DFT-PBEsol gives CInZr₂ MAX phase a lattice constant a of 3.330 Å, a unit cell dimension c of 14.93 Å, a density of 7.165 g/cm^3, a mean NN distance of 2.500 Å and a separation of the closest pair of atoms of 2.282 Å. When CInZr2 (P63/mmc) is measured, a = 3.34, c = 14.91 Å (MAX phase) and the density is 7.1 g/cm³ (theoretical density from lattice parameters).